With r²SCAN, we obtain for a (111)-cut slab of Ni3Pd (with a thickness of about 8 Å) a net moment of 0.73 μB/atom.
With GGA-PBEsol, we obtain for the (110) face of CuSe (F-43m, #216) (slab thickness = 5.7 Å) a work function of 5.64 eV.
Calculations on Ba2ScNbO6 (P4/mmm, #123) with MACE-MPA-0 (machine-learned potential) yield a volume of 14.6 Å³/atom.
With MACE-MPA-0 (machine-learned potential), we obtain for the (11-20) surface of TiVC2 (R-3m) (6.0 Å film) a surface energy of 2.93 J/m2.
With GGA-PBE, we obtain for RhNiAl2 (P4/mmm, #123) a density of states within about 0.4 eV of the Fermi level of 0.416 states/eV per atom.
With r²SCAN, we obtain for neutral indium on the aluminum site (site 2 of 2) in InGa2Al2N5 (Cm, #8) (relative to the pure elements, supercell of 30 atoms) a defect formation energy of 3.10 eV.
With GGA-PBE, we obtain for the (11-20) face of ScZnAlO4 (R3m, #160) (slab thickness = 6.5 Å) an electron affinity of 2.74 eV.
With r²SCAN, we obtain for ScInO3 (R32) a lattice constant a of 5.423 Å, a lattice constant c of 14.53 Å, a density of 5.594 g/cm³, a mean distance to the nearest neighbour of 2.103 Å and a mean distance from In to its 6 nearest neighbours of 2.198 Å.
Calculations on InGaSe2 (P6_3mc, #186) with optB88-vdW (remark: doubtful: it includes the strain energy of another functional's geometry) yield an energy of formation of -0.55 eV/atom.
Calculations on W4Re (R-3m, #166) with EAM (force field) yield a volume of 15.2 Å³/atom.
With r²SCAN, we obtain for CaSn3S4 (Pm-3m) a volume of 24.2 Å³/atom.
With DFT-LDA, we obtain for a 2D sheet of SnBiSbTe4 (R3m, #160) (1 monolayer) an ionization energy of 5.14 eV.
With r²SCAN, we obtain for the (010) face of Ta2MoCN2 (Amm2, #38) (slab thickness = 9.1 Å) a surface energy of 3.57 J/m2.
Calculations on the (0001) surface of α-Ga2O3 (R-3c) (9.0 Å film) with GGA-PBEsol yield a surface energy of 1.11 J/m2.
Calculations on GeSc2Se4 (I-4m2, #119) with PET-OMAD-S (machine-learned potential) yield a volume of 22.7 Å³/atom.
With GGA-PBE, we obtain for Ge3C (P3m1, #156) a lattice constant a of 3.642 Å and a lattice constant c of 6.184 Å.